DFT results

rhombohedral bismuth manganese trioxide in R3m
functional: r2SCAN+U+rVV10
V/N: 13 Å^3/atom

tetragonal Cu2Y3 in P4/mbm
functional: GGA-PBE
computed band-gap energy: 0.0 eV